Calculated properties

Q: What does r2SCAN meta-GGA give for Bi2Se3 (P21/m) (-3% biaxial strain in the (100) plane)?
A: The static dielectric constant is 46.9.
As measured, unstrained Bi2Se3 (R-3m) has a static permittivity of 96 (in the basal plane, 298 K, from oscillator fit, free-carrier term separated, infrared reflectance).

Q: What does DFT (PBEsol) give for L12 Ni3Si?
A: The lowest ω_opt(Γ) (< 0 if imaginary) is 208.9 cm-1.

Q: What does DFT (PBEsol) give for Sc6CoO12 (R-3)?
A: The net magnetization is 0.16 μB/atom.

Q: What does r2SCAN+D3(BJ) give for LiMg3Zn6Al2 (R3m)?
A: The cell volume per atom is 16.0 Å3/atom.